HSE run on H8PNF2 [F-43m] (remark: doubtful: it includes the strain energy of another functional's geometry) finished: energy of mixing from H4NF and H4PF in the P-43m structure = 26.86 meV/atom